First-principles data

nitrogen diffusion along the Σ=5 (001) twist boundary of face-centred cubic Ir by PBEsol (remark: the same calculation in r2SCAN missed its lab check) -> interstitial N migration energy along [310] 1.76 eV, interstitial N migration energy along [1̄30] 1.76 eV
aqueous cleavage of the Si-Si bond of SiF-Si at a corner of a ten-atom silicon cage capped with H, as on a (111) face (a cluster model of silicon), by OH⁻ with N(CH₃)₄⁺, 3 further explicit waters, etchant at 1 mol/L, its parts already together, associative path by ωB97M-V/SMD//B3LYP-D4 (remark: this method missed its lab check) -> electronic part (gas phase) of the Gibbs activation barrier at 25 °C -55.4 kJ mol⁻¹, continuum solvation correction ΔΔG_solv to the free-energy barrier at 25 °C 36.2 kJ mol⁻¹, ΔZPVE term in ΔG‡ (25 °C) 4.2 kJ mol⁻¹, thermal enthalpy contribution to ΔG‡ at 25 °C 0.4 kJ mol⁻¹, entropic contribution (−TΔS‡) to the Gibbs free energy of activation at 25 °C 56.8 kJ mol⁻¹
silicon, (Liᵢ–Zn_Si) defect complex, charge 0, spin 1/2, about C1 symmetry, nucleus: Li with 1 Zn at 2.38 Å and 9 Si at 2.49 to 2.84 Å, part of the defect, 2.68 Å from the atom with the most spin by r2SCAN on HSE06 geometries (remark: probably depends on the cell's size) -> ⁷Li isotropic hyperfine coupling constant -2.50 MHz, lithium-7 axial hyperfine parameter (A∥ − a_iso)/2 -0.39 MHz, nuclear quadrupole coupling constant of lithium-7 0.06 MHz, spin-up minus spin-down electron count in the atom's Voronoi cell 0.010 electrons
clean InAs(110) slab, C atom (in C6H14N; bonded to 3 H and C; one of 4 alike) of the adsorbed product of the step SiH3(NiPr2) → SiH3* + NiPr2*, coverage 0.64 per nm² by r2SCAN on r2SCAN+rVV10 geometries (remark: the product may have lower forms) -> net Bader charge of the carbon atom in the ground state -0.02 e, Bader charge on C in the core-hole state, including the charge of the hole -1.10 e, change in adsorbate Bader electron population from the ground state to the core-hole state (overestimates electron transfer) 0.15, max–min spread in initial-state C 1s chemical shifts among like atoms 0.20 eV